Simulation summary

transition-state theory on rev-vdW-DF2//r2SCAN+rVV10 predicts that bis(ethylcyclopentadienyl)ruthenium adsorbed on a full inhibitor layer of benzoic acid (bound by PhCOOH + OH* → C7H5O2* + H2O; 3.4 per nm²), less one molecule per cell, on amorphous SiO2 with 4.1 OH per nm² (1.45 nm² cell, gas at 10 Pa) (remark: not checked against measurements; one patch of a glass that a learned potential made; the slab has a lower form; with estimated vibrations) has a log10(θ) at adsorption-desorption equilibrium for the intact molecule, 250 °C, reactions ignored of -4.3.
transition-state theory on optB88-vdW//r2SCAN+rVV10 gives tetrakis(dimethylamido)hafnium adsorbed on a full inhibitor layer of hexanethiol (bound by HexSH → C6H13S* + ½ H2; 6.1 per nm²) on clean W(110) surface (1.48 nm² slab cell, gas phase at 10 Pa) (remark: not checked against measurements; with estimated vibrations) a log10(θ) at adsorption-desorption equilibrium for the intact molecule, 250 °C, reactions ignored of -9.3.
transition-state theory on r2SCAN+rVV10 predicts that HfCl4 adsorbed on a full inhibitor layer of benzoic acid (bound by PhCOOH + OH* → C7H5O2* + H2O; 5.0 per nm²), less one molecule per cell, on amorphous HfO2 with 6.7 OH per nm² (1.19 nm² cell, gas at 10 Pa) (remark: not checked against measurements; one patch of a glass that a learned potential made; with estimated vibrations) has a log10(θ) at adsorption-desorption equilibrium for the intact molecule, 250 °C, reactions ignored of -8.4.
transition-state theory on r2SCAN+rVV10 gives MoCl5 adsorbed on bare β-Mo2N(001) (1.44 nm² slab cell, gas phase at 10 Pa) (remark: not checked against measurements; r2SCAN+rVV10's magnetism here may be an artefact; the slab has a lower form) a log10(θ) at adsorption-desorption equilibrium for the intact molecule, 250 °C, reactions ignored of 0.0.
transition-state theory on rev-vdW-DF2//r2SCAN+rVV10 predicts that bis(1-dimethylamino-2-propoxo)nickel adsorbed on amorphous Si3N4 with surface densities of 4.3 NH2 and 4.3 NH per nm² (2.33 nm² slab cell, gas phase at 10 Pa) (remark: not checked against measurements; a lower, reacted state exists; one patch of a glass that a learned potential made; the slab has a lower form) has a log10(θ) at adsorption-desorption equilibrium for the intact molecule, 250 °C, reactions ignored of -5.5.
transition-state theory on r2SCAN+rVV10 gives HfCl4 adsorbed on a full inhibitor layer of butyltrihydroxysilane (bound by Si(nBu)(OH)3 → SiC4H11O3* + ½ H2; 5.1 per nm²), less one molecule per cell, on clean Ru(0001) surface (1.57 nm² slab cell, gas phase at 10 Pa) (remark: not checked against measurements; it binds more strongly between the inhibitors; the reference layer relaxed to a lower form; with estimated vibrations) a log10(θ) at adsorption-desorption equilibrium for the intact molecule, 250 °C, reactions ignored of -9.0.
transition-state theory on rev-vdW-DF2//r2SCAN+rVV10 gives trimethylindium adsorbed on a full inhibitor layer of (dimethylamino)trimethylsilane (bound by SiMe3(NMe2) + H* → SiC3H9* + C2H7N; 2.7 per nm²) on amorphous Al2O3 with 7.2 OH per 100 Å² of surface (1.11 nm² slab cell, gas phase at 10 Pa) (remark: not checked against measurements; one patch of a glass that a learned potential made; the slab has a lower form; with estimated vibrations) a log10(θ) at adsorption-desorption equilibrium for the intact molecule, 250 °C, reactions ignored of -7.4.
transition-state theory on optB88-vdW//r2SCAN+rVV10 gives tetrakis(dimethylamido)hafnium adsorbed on a full inhibitor layer of butanal (bound by butanal → C4H7O* + ½ H2; 5.4 per nm²), less one molecule per cell, on clean Pt(111) surface (1.67 nm² slab cell, gas phase at 10 Pa) (remark: not checked against measurements; the reference layer relaxed to a lower form; with estimated vibrations) a log10(θ) at adsorption-desorption equilibrium for the intact molecule, 250 °C, reactions ignored of -7.1.
transition-state theory on rev-vdW-DF2//r2SCAN+rVV10 gives H2 adsorbed on a full inhibitor layer of ethanethiol (bound by EtSH → C2H5S* + ½ H2; 5.0 per nm²) on bare TiN(100) (1.78 nm² cell, gas at 10 Pa) (remark: r2SCAN+rVV10 missed its lab check on layers' densities and losses) a log10(θ) at adsorption-desorption equilibrium for the intact molecule, 250 °C, reactions ignored of -10.7.
transition-state theory on optB88-vdW//r2SCAN+rVV10 gives tricarbonyl(trimethylenemethane)ruthenium adsorbed on a full inhibitor layer of (dimethylamino)trimethylsilane (bound by SiMe3(NMe2) → SiC5H14N* + ½ H2; 2.0 per nm²), less one molecule per cell, on clean Cu(100) surface (1.01 nm² slab cell, gas phase at 10 Pa) (remark: not checked against measurements; with estimated vibrations) a log10(θ) at adsorption-desorption equilibrium for the intact molecule, 250 °C, reactions ignored of -5.1.
transition-state theory on optB88-vdW//r2SCAN+rVV10 predicts that MoO2Cl2 adsorbed on a full inhibitor layer of butylphosphonic acid (bound by BuPO3H2 + OH* → PC4H10O3* + H2O; 1.4 per nm²) on native oxide of tungsten, modeled as amorphous WO3 with 4.1 OH per nm² (1.46 nm² slab cell, gas phase at 10 Pa) (remark: not checked against measurements; one patch of a glass that a learned potential made; with estimated vibrations) has a log10(θ) at adsorption-desorption equilibrium for the intact molecule, 400 °C, reactions ignored of -8.5.
transition-state theory on HSE06-D3(BJ)//r2SCAN+rVV10 gives H2 adsorbed on amorphous MoO3 with 4.1 OH per nm² (a model of molybdenum's native oxide), carrying the product of O-H* + Ru(EtCp)(NC4H4) → O-Ru(EtCp)* + pyrrole (1.46 nm² slab cell, gas phase at 10 Pa) (remark: not checked against measurements; one patch of a glass that a learned potential made; the precursor's own reaction is doubtful) a log10(θ) at adsorption-desorption equilibrium for the intact molecule, 250 °C, reactions ignored of -7.0.